Simulation summary

[PBEsol ΔSCF on r²SCAN+rVV10 geometries] bare GaN (10-10) substrate, Cl atom (bonded to Ga of the surface) of the adsorbed product of the step HfCl4 → HfCl3* + Cl*, adsorbed at a surface density of 1.01 × 10¹⁴ per cm² (remark: not checked against measurements; the product may have lower forms): Cl 2p3/2 BE shift (reference: Cl attached to Hf in HfCl4 vapor) = -2.99 eV
[PBEsol ΔSCF on r²SCAN+rVV10 geometries] am-Al2O3 with a surface OH concentration of 7.2 per nm², Cl atom (bonded to Si; accepting an H bond from O) of intact adsorbed SiHCl3, adsorbed at a surface density of 0.90 × 10¹⁴ per cm² (remark: not checked against measurements; one small patch, and a learned potential made the glass; the surface is metastable, as it has a lower form; at best metastable, as a reacted form is lower; a bond of the surface opens): Cl 2p3/2 BE shift (reference: Cl attached to Si in SiHCl3 vapor) = -2.93 eV
[r²SCAN ΔSCF on r²SCAN+rVV10 geometries] pristine Cu(111), Cl atom (bonded to 3 Cu of the surface; one of 2 alike) of reacted GeCl2 (split into Ge (on Cu) and 2 × Cl (on Cu)), adsorbed at a surface density of 1.14 × 10¹⁴ per cm² (remark: not checked against measurements; other products may be lower): chemical shift of the chlorine 2p3/2 binding energy relative to chlorine bonded to germanium in GeCl2 vapour, corrected by adding the work function of the adsorbate-free surface = -2.52 eV, initial-state term of ΔE_B(Cl 2p3/2) relative to Cl attached to Ge in GeCl2 gas, after adding the work function Φ of the adsorbate-free surface = 0.35 eV, Cl 2p3/2 core-level shift minus its initial-state part, both relative to Cl bonded to Ge in gas-phase GeCl2 and with the adsorbate-free surface work function added = -2.87 eV
[PBEsol ΔSCF on r²SCAN+rVV10 geometries] α-quartz SiO2(0001) with a geminal silanol density of 9.7 nm⁻², Cl atom (bonded to Mo; one of 4 alike) of intact adsorbed MoOCl4, adsorbed at a surface density of 0.70 × 10¹⁴ per cm² (remark: not checked against measurements): Cl 2p3/2 BE shift (reference: Cl attached to Mo in MoOCl4 vapor) = -0.92 eV
[r²SCAN ΔSCF on r²SCAN+rVV10 geometries] hydroxylated anatase TiO2(001) surface (4.7 terminal OH/nm²), Cl atom (in Cl3Hf; bonded to Hf; Cl-Hf 2.35 Å; one of 2 alike) of the adsorbed product of the step O-H* + HfCl4 → O-HfCl3* + HCl, adsorbed at a surface density of 0.78 × 10¹⁴ per cm² (remark: not checked against measurements; the real surface's full reconstruction is left out; the product may have lower forms): Cl 2p3/2 BE shift (reference: Cl attached to Hf in HfCl4 vapor) = -2.33 eV, initial-state contribution to the chlorine 2p3/2 chemical shift from chlorine bonded to hafnium in HfCl4 vapour = -1.16 eV, Cl 2p3/2 final-state shift (screening part only) vs. Hf-bonded Cl in HfCl4(g) = -1.17 eV
[PBEsol ΔSCF on r²SCAN+rVV10 geometries] bare NiAl (110) substrate, Cl atom (bonded to Al and 2 Ni of the surface) of reacted PCl3 (split into P (on Al and Ni) and 3 × Cl (on Al and Ni)), adsorbed at a surface density of 1.08 × 10¹⁴ per cm² (remark: not checked against measurements; other products may be lower): chemical shift of the chlorine 2p3/2 binding energy relative to chlorine bonded to phosphorus in PCl3 vapour, corrected by adding the work function of the adsorbate-free surface = -2.55 eV
[PBEsol ΔSCF on r²SCAN+rVV10 geometries] Mo(110), with half a layer of O in threefold hollows (2×1), Cl atom (bonded to 3 Mo of the surface) of reacted SiHCl3 (split into Cl2HSi (on O) and Cl (on Mo)), coverage 0.89 per nm² (remark: not checked against measurements; other products may be lower): chemical shift of the chlorine 2p3/2 binding energy relative to chlorine bonded to silicon in SiHCl3 vapour, corrected by adding the work function of the adsorbate-free surface = -2.25 eV
[HSE06 ΔSCF on r²SCAN+rVV10 geometries] a-Si3N4 with 4.3 NH2/nm² and 4.3 NH/nm², Cl atom (bonded to Al; one of 3 alike) of intact adsorbed AlCl3, adsorbed at a surface density of 0.86 × 10¹⁴ per cm² (remark: not checked against measurements; one small patch, and a learned potential made the glass; the surface is metastable, as it has a lower form): Cl 2p3/2 BE shift (reference: Cl attached to Al in AlCl3 vapor) = -3.45 eV
[r²SCAN ΔSCF on r²SCAN+rVV10 geometries] bare bixbyite In2O3(111), Cl atom (bonded to 3 In of the surface) of the adsorbed product of the step MoO2Cl2 → MoO2Cl* + Cl*, coverage 0.56 per nm² (remark: not checked against measurements; the product may have lower forms): Cl 2p3/2 BE shift (reference: Cl attached to Mo in MoO2Cl2 vapor) = -2.01 eV, initial-state contribution to the chlorine 2p3/2 chemical shift from chlorine bonded to molybdenum in MoO2Cl2 vapour = -0.42 eV, Cl 2p3/2 final-state shift (screening part only) vs. Mo-bonded Cl in MoO2Cl2(g) = -1.59 eV
[r²SCAN ΔSCF on r²SCAN+rVV10 geometries] bare Ru(0001), Cl atom (bonded to 3 Ru of the surface) of the adsorbed product of the step HfCl4 → HfCl3* + Cl*, coverage 0.99 per nm² (remark: not checked against measurements; the product may have lower forms): chemical shift of the chlorine 2p3/2 binding energy relative to chlorine bonded to hafnium in HfCl4 vapour, corrected by adding the work function of the adsorbate-free surface = -2.23 eV, initial-state term of ΔE_B(Cl 2p3/2) relative to Cl attached to Hf in HfCl4 gas, after adding the work function Φ of the adsorbate-free surface = 0.87 eV, Cl 2p3/2 core-level shift minus its initial-state part, both relative to Cl bonded to Hf in gas-phase HfCl4 and with the adsorbate-free surface work function added = -3.10 eV
[HSE06 ΔSCF on r²SCAN+rVV10 geometries] bare Si(100), with buckled dimers (p(2×2)), Cl atom (bonded to Si of the surface) of reacted SiCl2 (split into ClSi (on Si) and Cl (on Si)), coverage 0.85 per nm² (remark: not checked against measurements; other products may be lower): Cl 2p3/2 BE shift (reference: Cl attached to Si in SiCl2 vapor) = -2.12 eV
[RPBE ΔSCF on r²SCAN+rVV10 geometries] bare Ir(111), Cl atom (bonded to Mo, and to Ir of the surface; Cl-Mo 2.41 Å, Cl-surface Ir 2.39 Å; one of 2 alike) of intact adsorbed MoCl5, coverage 0.98 per nm² (remark: not checked against measurements; may be in another magnetic state): chemical shift of the chlorine 2p3/2 binding energy relative to chlorine bonded to hydrogen in HCl vapour, corrected by adding the work function of the adsorbate-free surface = -3.70 eV
[PBEsol ΔSCF on r²SCAN+rVV10 geometries] hydroxylated wurtzite ZnO(0001) (5.6 bridging OH/nm²), Cl atom (bonded to Zn of the surface) of reacted AlMe2Cl (split into C2H6Al (on O) and Cl (on Zn)), adsorbed at a surface density of 0.92 × 10¹⁴ per cm² (remark: not checked against measurements; the slab has an unscreened polarization field; other products may be lower): core-level Cl 2p3/2 binding-energy shift (relative to Cl bonded to Al in gaseous AlMe2Cl) = -3.73 eV
[RPBE ΔSCF on r²SCAN+rVV10 geometries] pristine W(110), Cl atom (in Cl3Hf; bonded to Hf) of the adsorbed product of the step HfCl4 → HfCl3* + Cl*, adsorbed at a surface density of 0.88 × 10¹⁴ per cm² (remark: not checked against measurements; the product may have lower forms; a charge-transfer final state, so the main line may lie higher): chemical shift of the chlorine 2p3/2 binding energy relative to chlorine bonded to hafnium in HfCl4 vapour, corrected by adding the work function of the adsorbate-free surface = -2.53 eV
[PBEsol ΔSCF on r²SCAN+rVV10 geometries] bare RuAl (110) substrate, Cl atom (bonded to Al) of intact adsorbed AlCl3, adsorbed at a surface density of 1.00 × 10¹⁴ per cm² (remark: not checked against measurements; at best metastable, as a reacted form is lower): chemical shift of the chlorine 2p3/2 binding energy relative to chlorine bonded to aluminum in AlCl3 vapour, corrected by adding the work function of the adsorbate-free surface = -3.08 eV
[HSE06 ΔSCF on r²SCAN+rVV10 geometries] bare AlN (10-10) substrate, Cl atom (in CH3AlCl; bonded to Al, and to Al of the surface) of reacted AlMe2Cl (split into CH3AlCl (on Al and N) and CH3 (on Al)), adsorbed at a surface density of 1.08 × 10¹⁴ per cm² (remark: not checked against measurements; other products may be lower): core-level Cl 2p3/2 binding-energy shift (relative to Cl bonded to Al in gaseous AlMe2Cl) = -0.65 eV